Within r2SCAN, TcSi2 (technetium silicide) (space group I4/mmm) is found to have a rigidity modulus of 125 GPa and a modulus of elasticity in tension of 316 GPa.